crystal & system & theory & remark & result \\
\hline
La on the Hf sublattice at the 180° domain boundary on (010) in polar orthorhombic Hf₀.₅Zr₀.₅O₂ (Pca2_1, No. 29) & with the tetragonal pattern kept and the polar layers in register, cations ordered in planes that alternate along c, at -2% biaxial strain across the polar axis, charge -1, defect at (0, 0, 0) of the non-polar parent's cell, one defect per 53 Å² of wall, wall moving with oxygen staying in its cation tetrahedron & r²SCAN on r²SCAN+rVV10 geometries & not checked against measurements; the wall slides freely from some places; uncorrected for its images' field, which can attract the wall & maximum cumulative energy rise as the domain wall passes the defect, easier direction 0.475 eV; overall energy barrier for the domain wall to pass the defect, harder direction 0.625 eV \\
Hf substituting for Ti at the head-to-tail 90° (101) domain wall in tetragonal PbTiO₃ & charge 0, defect at (0.5, 0.5, 0.5) of the non-polar parent's cell, one defect per 89 Å² of wall & r²SCAN on r²SCAN+rVV10 geometries & not checked against measurements; a lower bound & maximum cumulative energy rise as the domain wall passes the defect, easier direction 0.179 eV; overall energy barrier for the domain wall to pass the defect, harder direction 0.179 eV; domain-wall motion barrier without the defect, for the same wall area 0.047 eV \\